{"formula": "Y3PdN", "sg": "#63", "xc": "r2SCAN", "average QTAIM atomic volume of Y [Å³]": 17.6, "average QTAIM atomic volume of Pd [Å³]": 35.2, "average QTAIM atomic volume of N [Å³]": 16.8}